Computed values

1. rhombohedral Pb4TiGe3O12 (#166): DFT (r2SCAN) net spin moment 0.00 μB per atom
2. BaBiO3 (Pm-3m): DFT (r2SCAN) density 7.85 g/cc, energy above the convex hull of competing phases 27 meV/atom, cohesive energy E_c 4.54 eV per atom, electronic density of states at the Fermi level N(E_F) 0.16 per eV per atom; vs experiment: BaBiO3 (orthorhombic): density = 7.88 g/cm³
3. tetragonal CuGaCl4 (#112), temperature: 300: r2SCAN+U+rVV10 r2SCAN+U Boltzmann-transport lattice thermal conductivity κ_l along the highest-κ direction at 300 K 0.95 W/(m K), average lattice thermal conductivity of the isotopically pure crystal at 300 K (BTE, r2SCAN+U) 0.76 W/(m K), 4-phonon to total scattering rate ratio τ_4ph⁻¹/τ_tot⁻¹ for heat-carrying modes (phonon BTE, r2SCAN+U, 300 K) 23.8 %, Λ_50 (r2SCAN+U phonon BTE, 300 K) 14.0 nm, BTE-calculated LTC along the a axis at 300 K using r2SCAN+U 0.66 W/(m K), b-axis κ_L at 300 K from the phonon BTE with r2SCAN+U 0.66 W/(m K)
4. cubic Bi2Nb3Te5 (#217), temperature: 300: Boltzmann equation in PET-MAD, on a structure that the potential relaxed and DFT didn't MLIP-BTE fraction of phonon thermal conductivity arising from intermode tunneling at 300 K 2.74 %, four-phonon scattering rate normalized to the total rate for heat-carrying phonons at 300 K (BTE with MLP force constants) 1.9 %, phonon mean free path at 50% cumulative lattice thermal conductivity at 300 K (BTE, machine-learning potential) 82.9 nm, lattice contribution to the a-axis thermal conductivity at 300 K (MLFF + BTE) 5.81 W/(m K), lattice thermal conductivity κ_b at 300 K from BTE calculations with an ML potential 5.81 W/(m K), lattice thermal conductivity κ_L in the c direction at 300 K from the phonon BTE with a machine learning interatomic potential 5.81 W/(m K)
5. Ca5Ga6O14 (Cmc21): DD-RSH-CAM with spin-orbit coupling calculated energy by which the lowest direct gap exceeds the band gap with the DD-RSH-CAM functional 0.00 eV
6. RbCo2As2 (I4/mmm): DFT (r2SCAN) density 5.81 g/cc, energy above the convex hull of competing phases -52 meV/atom
7. orthorhombic rhodium(III) oxide (#61): Boltzmann equation in r2SCAN Wigner coherence term as a fraction of the total lattice thermal conductivity at 300 K (r2SCAN, Boltzmann transport) 1.34 %, ratio of maximum to minimum directional lattice thermal conductivity at 300 K from the Boltzmann transport equation with the r2SCAN functional 1.57, κ_lat along the lowest-conductivity axis (T = 300 K, BTE, r²SCAN) 31.75 W/(m K), average phonon broadening relative to mode frequency at 300 K from the BTE with the r2SCAN functional 0.40 %, directionally averaged lattice thermal conductivity κ_L at 300 K from the r2SCAN phonon BTE 41.17 W/(m K), r2SCAN orientationally averaged lattice thermal conductivity κ_lat for 20 nm grains at 300 K 7.4 W/(m K)
8. triclinic Mg3CrV2F12 (#2): DFT (r2SCAN) density 3.60 g/cc, energy above the convex hull of competing phases 22 meV/atom, cohesive energy E_c 4.95 eV per atom
9. orthorhombic MgZnTe2 (#33), (320) slab: DFT (r2SCAN) γ_surf 0.31 J/m²
10. orthorhombic LaAsSe (#62): r2SCAN+rVV10 incompressibility 72 GPa
11. orthorhombic Cs2YBi (#63): DFT (r2SCAN) (remark: the magnetic order is undecided) net spin moment 0.11 μB per atom
12. rhombohedral CsHf2V3O12 (#167): r2SCAN+U calculated direct gap E_g^dir 3.58 eV
13. trigonal K3Fe2Sc(SeO3)6 (#162): hybrid DFT (HSE06) ν of the strongest IR band at the HSE06 level 704 1/cm, maximum IR mode intensity calculated with HSE06 8750 km/mol per formula unit, volume-normalized sum of all IR mode intensities calculated with HSE06 36.81 km/mol per Å³, strongest IR line intensity normalized to the sum of all IR intensities, calculated with HSE06 43 %, HSE06 maximum zone-center phonon frequency without the non-analytical term correction 861 1/cm
14. rhombohedral bismuth(III) carbonate (#160): r2SCAN+rVV10 net spin moment 0.00 μB per atom
15. SnWO4 (P213): DFT (r2SCAN) density 6.11 g/cc, energy above the convex hull of competing phases 28 meV/atom, cohesive energy E_c 5.76 eV per atom
16. orthorhombic Tm2BeB3C2 (#38): DFT (r2SCAN) formation energy per atom -0.50 eV per atom
17. monoclinic Ba4ZnGaN4 (#12): optB86b-vdW volume 22.1 Å3/atom
18. tetragonal Y4Se3S (#123), spin-orbit: if heavy: linear response in r2SCAN total EPC strength 0.92
19. monoclinic BaSiC (#3), compare: mixture: BEEF-vdW DFT formation energy E_form (BEEF-vdW) -0.193 eV per atom, formation energy uncertainty from the BEEF-vdW ensemble 0.095 eV per atom, ensemble spread of the energy of decomposition into competing phases 97 meV/atom, ensemble probability of stability against decomposition into its competing phases 12 %
20. tetragonal CoNi8 (#139): DFT (r2SCAN) density 9.27 g/cc, energy above the convex hull of competing phases -2 meV/atom, cohesive energy E_c 4.65 eV per atom, electronic density of states at the Fermi level N(E_F) 0.81 per eV per atom
21. tetragonal NaBa4Be2Zr2B6O18Cl3 (#102): DFT-PBEsol calculated electronic band gap 4.13 eV
22. Cu3Au3Nb2Se8 (R3m), temperature: 600, bands: hse06, carriers: holes, doping: 19: AMSET without the carriers' screening of phonons (r2SCAN's bands fitted to HSE06's, with spin-orbit coupling) μ_h (AMSET, 600 K) 44 cm²/(V s), μ_h (AMSET, 600 K, second-best axis) 47 cm²/(V s), relative contribution of polar optical phonons to hole scattering in the pure crystal at 600 K 88 %, polar optical phonon scattering rate of holes in the pure crystal at 600 K 40.8 per ps, hole mobility at p = 10¹⁹ cm⁻³ and 600 K (AMSET) 26 cm²/(V s), electrical conductivity σ computed with AMSET for 10¹⁹ cm⁻³ hole doping at 600 K 42 S/cm
23. TiW2Tc (Pmma), spin-orbit: if heavy: the Boltzmann equation for a metal (on r2SCAN's electron-phonon coupling, with PBEsol's spin-orbit correction) r2SCAN electron-phonon resistivity at 300 K, SOC-corrected where applicable 7.42 uOhm cm, lowest principal value of ρ_e-ph at 300 K from r2SCAN with any correction for spin-orbit interaction 6.48 uOhm cm, maximum-to-minimum directional resistivity ratio from r2SCAN with any spin-orbit coupling correction 1.56, conduction-electron mean free path at 300 K calculated with r2SCAN plus any correction for spin-orbit interaction 16.9 nm, r2SCAN Drude scattering time τ of electrons at 300 K, including any SOC correction 21.1 fs, 300 K resistivity of 8-nm-wide square nanowires from r2SCAN, corrected for spin-orbit interaction where applicable 18.6 uOhm cm
24. tetragonal Ta3Ru2 (#83), spin-orbit: if heavy: Ziman's formula (on r2SCAN's electron-phonon coupling, with PBEsol's spin-orbit correction) temperature coefficient of the phonon-limited resistivity at 300 K (r2SCAN, with any spin-orbit correction) 0.350 % per K
25. tetragonal tungsten oxytetrachloride (#79), (210) slab: r2SCAN+rVV10 γ_surf 0.13 J/m²
26. hexagonal Ga2SnSe3 (#186): r2SCAN+rVV10 with independent particles and HSE06's gap, where absorption reaches 1 per μm (remark: by direct transitions alone, 0.43 eV above the indirect gap) photon energy at α = 1 × 10⁴ cm⁻¹ 1.84 eV
27. monoclinic Ca2Sn3O8 (#12): hybrid DFT (HSE06) calculated electronic band gap 4.32 eV
28. hexagonal ScMg3B8 (#191): DFT (r2SCAN) formation energy per atom -0.36 eV per atom
29. Rb5AlO4 (P21/c): hybrid DFT (HSE06) calculated electronic band gap 2.90 eV
30. tetragonal CuAu2O4 (#88): r2SCAN+U calculated electronic band gap 0.63 eV
31. rhombohedral LaAuO2 (#166), wavelength: 193: HSE06 with independent particles α_HSE06(193 nm) 39.54 per μm, ε_∞ (HSE06-IPA) 4.37, Abbe value based on the HSE06 electronic structure 17.9
32. triclinic Tl2Hg4AlBr3Cl6 (#2): HSEsol static dielectric constant ε_0 12.2